Calculations on half-Heusler YNiBi in F4̄3m (ε_biax = -3% in the (001) plane) with HSE yield a theoretical E_gap of 0.2 eV.